Task: estimate the r2SCAN+rVV10//rev-vdW-DF2 result for the reaction Ir(hfac)(CO)2(g) + chd(g) → Ir(s) + 7/6 C6H6(g) + 2 CF3CHO(g) + 2 CO(g) (chd: 1,3-cyclohexadiene, hfac: hexafluoroacetylacetonate) (remark: this method missed its lab check, putting depositions too far uphill).
Answer: E_elec(products) − E_elec(reactants) 2.05 eV, free energy of reaction, ΔGr, at 200 °C and a partial pressure of 1 bar for each gas -0.68 eV, free energy of reaction, ΔGr, at 300 °C and a partial pressure of 1 bar for each gas -1.19 eV and free energy of reaction, ΔGr, at 400 °C and a partial pressure of 1 bar for each gas -1.70 eV